DFT results

At the r²SCAN level, the (001) surface plane of Na3Ca2BiO6 (Fddd) (thickness t = 10.0 Å) shows a valence band maximum below the vacuum level of 4.35 eV. At the vdW-DF2 level, Cr2Ga2Se5S (Cm) shows a cell volume per atom of 24.5 Å3/atom. At the r²SCAN level, SrAl4Ga2 (Pmm2) shows an average DOS within approximately ±0.4 eV of the Fermi level of 0.276 states/eV per atom. At the HISS+SOC level, the (110) surface of Pb2SSe (I41/amd) (10.6 Å film) (remark: doubtful: it includes the strain energy of another functional's geometry) shows an E_surf of 0.46 J m-2. At the GFN1-xTB (tight binding) level, Si27PC4 (P1) (far configuration) (remark: doubtful: it includes the strain energy of another functional's geometry) shows a binding energy Eb of the defect pair (negative for attraction) of 0.361 eV. According to LDA, Sn substituting for Sb (site 3 of 3) in In2AsSb (Pm) (1 in 6) (remark: doubtful: it includes the strain energy of another functional's geometry) has a substitution energy E_sub of 0.73 eV. According to PBEsol, Cu substituting for Ag in RhPtAg (P4/nmm) (12.5% Cu) has an average DOS within approximately ±0.4 eV of the Fermi level of 0.936 states/eV per atom. According to HSE06, a neutral vacancy on the Ga sublattice (V_Ga) in BaAuGa (P2_13) (24-atom supercell) has an average DOS within approximately ±0.4 eV of the Fermi level of 0.453 states/eV per atom. According to PBEsol, Ba3SrO4 (Amm2) has a formation energy of -2.59 eV per atom. At the HISS level, the (11-20) surface plane of PdNi (P3m1) (thickness t = 7.9 Å) (remark: doubtful: the run may have ended in a false, metastable or unconverged electronic or spin state) shows an average DOS within approximately ±0.2 eV of the Fermi level of 0.261 states/eV per atom, a spin polarisation of the electronic states near the Fermi level of -35.66 % and a largest single-site spin moment (m_max) of 1.028 Bohr magnetons. According to HSE06, the (100) surface of ScRh2Si2 (I4/mmm) (7.9 Å film) has a computed band-gap energy of 0.00 eV. According to r2SCAN+D3(BJ), a substitutional Zn impurity at the Au site (Zn_Au) in A15 V3Au (Pm-3n) (sublattice concentration 1/8) has a substitution energy E_sub of -0.05 eV. At the r2SCAN+SOC level, Ta4Ga2N (Pbam) shows an average DOS within approximately ±0.4 eV of the Fermi level of 0.354 states/eV per atom. At the PBEsol level, a neutral vacancy on the S sublattice (V_S) in Bi2Te2S (P-1) (30-atom supercell, referenced to the pure elements) (remark: doubtful) shows a defect formation energy of 0.92 eV. According to r²SCAN, the (010) surface plane of Zr3Ru2Si4 (C2/m) (thickness t = 6.0 Å) has an E_surf of 2.13 J m-2. At the r²SCAN level, the (10-10) surface plane of Ba3FeSb2O6 (P-3m1) (thickness t = 10.0 Å) (remark: not the ground state) shows an average DOS within approximately ±0.2 eV of the Fermi level of 0.261 states/eV per atom and a largest single-site spin moment (m_max) of 3.545 Bohr magnetons. At the PBEsol level, a neutral Sn vacancy (site 1 of 2) in Pd15AgSn4 (P4/mmm) (40-atom cell, from the pure elements) shows a defect formation energy of 3.69 eV. According to r²SCAN, Cu2AlGaBr8 (C2) has a median optical transition energy E_med of 8.248 eV and a CuGaBr4–CuAlBr4 mixing energy (I-4 endmembers as reference) of -0.105 meV per atom. According to HISS, the (110) surface plane of HfZrBi (I4mm) (thickness t = 5.3 Å) (remark: doubtful) has an average DOS within approximately ±0.2 eV of the Fermi level of 0.738 states/eV per atom. At the TM level, In2Al5As5Sb2 (Cm) shows a computed widest band gap in the vicinity of the Fermi level of 0.709 eV and a computed energy gap between occupied and unoccupied states of 0.709 eV. At the optB88-vdW level, a neutral vacancy on the Nb sublattice (V_Nb) (site 5 of 6) in Nb3Se5 (P1) (48-atom cell, Nb-rich growth conditions) (remark: doubtful: it includes the strain energy of another functional's geometry) shows a defect formation energy of 3.54 eV. At the PBEsol level, Hf5NbFe4 (P4/mmm) shows a lowest q = 0 optical phonon frequency ν_opt (minus sign if imaginary) of 44.52 cm-1. According to PBEsol, the (010) surface plane of Zr2RhAu6 (C2/m) (thickness t = 5.8 Å) has an average DOS within approximately ±0.2 eV of the Fermi level of 0.590 states/eV per atom. According to r2SCAN+D3(BJ), W2Mo3S5Se5 (Cm) has a cell volume per atom of 19.3 Å3/atom.